Simulation summary

rev-vdW-DF2 run on adlayer of NiCp on Ni-terminated δ-Ni2Si(100) (axes b < a < c), simulation cell of 1.05 nm² in the surface plane finished: work function (1.0 per nm²) = 4.42 eV, mean Bader charge per adsorbate (1.0 per nm²) = -0.31 e, work function (1.9 per nm²) = 4.12 eV, mean Bader charge per adsorbate (1.9 per nm²) = -0.37 e, work function (3.8 per nm²) = 3.87 eV, mean Bader charge per adsorbate (3.8 per nm²) = -0.24 e
rev-vdW-DF2 run on adlayer of chd on Al-terminated RuAl(100), 1.07 nm² cell, chd: 1,3-cyclohexadiene (remark: a forced packing, past saturation) finished: work function (3.7 per nm²) = 4.32 eV, mean Bader charge per adsorbate (3.7 per nm²) = -1.39 e
r2SCAN+rVV10 run on pseudomorphic Ir on 1L-MoS2, 1 ML thick finished: work function = 4.48 eV, shortest distance from the first layer to substrate S = 2.12 Å, Bader charge per atom of the first layer = -0.02 e, magnitude of the top layer's Hirshfeld spin moment per atom = 0.37 μB, top layer's d-band centre relative to the Fermi level = -1.56 eV
rev-vdW-DF2 run on N(CH3)2 adlayer on the Mo(110) surface, simulation cell of 1.12 nm² in the surface plane (remark: a forced packing, past saturation) finished: work function (6.2 per nm²) = 2.88 eV, mean Bader charge per adsorbate (6.2 per nm²) = -0.56 e
rev-vdW-DF2 run on O/Al3Ti(110) adlayer system with atomic O on the Al termination, simulation cell of 1.4 nm² in the surface plane (remark: lies above a mixture of thinner and denser layers in rev-vdW-DF2) finished: work function (2.1 per nm²) = 4.21 eV, mean Bader charge per adsorbate (2.1 per nm²) = -1.65 e, work function (4.3 per nm²) = 4.50 eV, work function (6.4 per nm²) = 4.62 eV
DFT-r2SCAN run on iridium (Ir) in Fm-3m, freestanding 1.16-nm-thick (100)-oriented thin film, number of atomic layers N = 6 (remark: this method missed its lab check on elements' work functions) finished: work function = 5.65 eV
DFT-r2SCAN run on niobium arsenide (NbAs) in I41md, freestanding 1.77-nm-thick (001)-oriented thin film, asymmetric slab of 12 atomic layers, ordered O adlayer (8.3 atoms/nm²) on the Nb-terminated top surface (remark: this method missed its lab check on elements' work functions) finished: work function (mean of the top and bottom faces) = 5.26 eV
rev-vdW-DF2 run on Al(CH3) adsorbed on Al/Rh-terminated RhAl(110), simulation cell of 1.01 nm² in the surface plane (remark: at best metastable in rev-vdW-DF2; a forced packing, past saturation) finished: work function (10.9 per nm²) = 3.96 eV, work function (11.9 per nm²) = 3.86 eV, mean Bader charge per adsorbate (11.9 per nm²) = 0.62 e